{"formula": "Ta(CH₃)₃Cl₂(ads) → Ta(CH₂)(CH₃)₂Cl₂(ads) + H(ads) on Al-terminated Al₃Ta(110), C₂H₅-precovered at 5.0 nm⁻²", "case": "in-plane cell area 1.4 nm²", "xc": "harmonic transition-state theory on r2SCAN+rVV10//rev-vdW-DF2", "remark": "the same calculation in rev-vdW-DF2 missed its lab check on clean surfaces' barriers; the layer rearranges into a higher form than its reference, and a lower one may exist; a lower path may have been missed; may be too fast, as any rise to the separated fragments isn't counted", "log10 k_f(200 °C) in s⁻¹": -8.0, "log10 k_f(300 °C) in s⁻¹": -4.6, "log10 k_f(400 °C) in s⁻¹": -2.2, "log10(s_r) at 300 °C, with s_r the reactive sticking coefficient without blocking by the layer": -18.0}
{"formula": "the reaction ZrCpCl* → ZrCl* + (Cp)* on Al-terminated D023-ZrAl3(110)", "xc": "harmonic transition-state theory on RPBE//rev-vdW-DF2", "remark": "a much lower path may exist; DFT didn't follow the whole path", "log10 k_f(200 °C) in s⁻¹": -2.5, "log10 k_f(300 °C) in s⁻¹": 0.4, "log10 k_f(400 °C) in s⁻¹": 2.3, "log10 of the backward rate constant in site⁻¹ s⁻¹ at 300 °C and unit coverages": 7.5}